DFT results

a free-standing (101) film of 8 cation layers cut from polar orthorhombic (Pca21) HfO2 (polar axis c, at +1.5% biaxial strain, bare) was studied in r2SCAN+rVV10 (remark: not checked against measurements; includes the effect of the field from its faces' net charge; it may have no barrier to the lower form; only metastable), where its excess normal force per unit width per face along the 5.09 Å cell edge (positive in tension) equals -4.61 N/m, its excess stress per surface transverse to the 5.09 Å cell edge (positive values tensile) equals 0.07 N/m and its magnitude of the excess stress σxy per face (x along the 5.09 Å cell edge) equals 0.65 N/m.
Si₃H₈/NiSi(111) (Ni/Si termination, acac precoverage 1.9 × 10¹⁴ cm⁻²) (1.54 nm² cell, acac: acetylacetonate) was studied in optB88-vdW//rev-vdW-DF2 (remark: the same calculation in rev-vdW-DF2 missed its lab check on clean surfaces; an adsorbed state may be short-lived; the clean surface's cell may differ in width), where its adsorption energy relative to that on the clean surface (positive = destabilized) equals -0.02 eV.
Co substituting for La in hexagonal La₂O₃ (net spin 3 μB at charge -1 and 2 μB at charge -2, in a metastable form at charge -1) was studied in HSE06 (remark: it has rearranged away from the named sites; such energies were too low in their lab check), where its vertical photoluminescence energy for electron capture at charge -1 equals 0.49 eV and its vertical absorption energy for exciting an electron from the defect at charge -2 to the conduction band equals 2.78 eV.
Within r2SCAN molecular dynamics, the recoil ejection of SiCl from the surface of Si(100)-(2×1) surface with one OH and one H per dimer (all OH on one side of the dimer row) after substitution of Cl for OH at 0.8 sites/nm² (kick along the outward normal to the group SiCl as a whole, which has 3 Si-Si bonds to the surface and whose Si lies 2.10 Å below the highest atom, 1.18 nm² cell at 0 K, one trajectory after a recoil of 10.16 eV) is found to have a Δr_max of the slab atoms as the ejected SiCl comes clear of 1.32 Å.